DFT results

When Zn2CdMgS4 (space group P3m1, #156) is calculated with GLLB-SC, the electron effective mass m* is 0.21 m₀.
We ran DFT-r2SCAN on InScO3 (space group R-3c, #167) and found that its electron effective mass m* is 0.36 m₀.